First-principles data

Within r²SCAN, the 4H polytype of SiC (P6₃mc) with indium substituted for 2.08% of its carbon atoms (1.0×10²¹ dopants per cm³) (ordered neutral h-site dopants, 4 Si neighbors, undoped-host lattice (r2SCAN), site sym. 3m, w/o SOC) (remark: not checked against measurements; another form is close in energy, and other methods may prefer it) is found to have a calculated mean energy of the second-lowest minority-spin In p level in the gap (above the valence band edge) of 1.71 eV, a calculated bottom of the second-lowest minority-spin In p level in the gap (above the valence band edge) of 1.60 eV, a calculated top of the second-lowest minority-spin In p level in the gap (above the valence band edge) of 1.79 eV, a filling of the second-lowest minority-spin In p level in the gap of 50 % and a share on In of the second-lowest minority-spin In p level in the gap of 32 %.